Calculated properties

Q: What does HSE06 give for an O vacancy with added 2 F near the interface of amorphous Al2O3 on amorphous SiO2 (1.2 Å into the amorphous Al2O3 from interface 1) (remark: one site in one model; a nearby site is lower; a lower state of another sort isn't counted; includes a wider rearrangement of the stack; a lower structure may be missing; not checked against measurements)?
A: The binding energy (positive if bound) relative to 2 separate atoms of interstitial F 5.1 Å into the amorphous Al2O3 (Fermi level at the VBM of amorphous Al2O3) is -1.20 eV and the binding energy (positive if bound) relative to 2 separate atoms of interstitial F 5.1 Å into the amorphous Al2O3 (Fermi level at mid-gap of amorphous Al2O3) is 3.06 eV.